Simulation summary

[HSE06 (relaxed in HSE06)] Cl on O's site in amorphous InGaZnO4 of low density (5.53 g/cm³), Fermi level at the conduction band minimum, against ½Cl2 and ½O2 (remark: a learned potential made the glass; not checked against measurements): standard deviation over sites of the formation energy (charge +1) = 0.55 eV